First-principles data

Formula & System & Method & Remark & Result \\
\hline
uncovered (110) face of tungsten & O atom (in C5O5W; bonded to C, and to W of the surface) of the adsorbed product of the step W(CO)6 → W(CO)5* + CO*, surface coverage 0.88 nm⁻² & r2SCAN on r2SCAN+rVV10 geometries & the product may have lower forms & Bader atomic charge q(O) in the electronic ground state -1.13 e; Bader charge of O with the core hole (hole charge included) -0.75 e; Bader electron gain ΔN of the adsorbate in response to core ionization (overestimates the transferred charge) 0.87 \\
amorphous InGaZnO4 surface with OH at an areal density of 6.9 nm⁻² & O atom (in ClMoO2; bonded to Mo; accepting an H bond from O; one of 2 alike) of the adsorbed product of the step O-H* + MoO2Cl2 → O-MoO2Cl* + HCl, surface coverage 0.86 nm⁻² & r2SCAN on r2SCAN+rVV10 geometries & one small patch, and a learned potential made the glass; the surface is metastable, as it has a lower form; the product may have lower forms & Bader atomic charge q(O) in the electronic ground state -0.87 e; initial-state O 1s CLS range over like atoms (max − min) 0.31 eV \\